{"compound": "interstitial C diffusion along the (110) twin boundary in MnP-type NiSi", "method": "DFT (r2SCAN)", "remark": "not checked against measurements", "point-defect segregation energy from bulk NiSi (negative if exothermic) [eV]": -0.74}